We ran r²SCAN on Sc at the symmetric [1-100] tilt grain boundary with (11-21) boundary plane in hcp Ru (most stable site, one solute atom per 0.84 nm²) and found that its shortest Sc-Ru distance from the solute is 2.59 Å, its Bader charge of the Sc solute is 1.49 e, its Hirshfeld magnetic moment of the Sc solute is 0.00 μB and its Voronoi volume of the Sc solute is 14.6 Å³.